Calculated properties

TaWMo2S8 (Pm), neutral S vacancy (site 4 of 8), 24-atom cell; optB88-vdW; N(E) within ~0.4 eV of E_F: 0.318 states/eV per atom
(010) MgPd6Zn5 surface (No. 65), 12.3 Å thick film; PBEsol; N(E) within ~0.2 eV of E_F: 0.395 states/eV per atom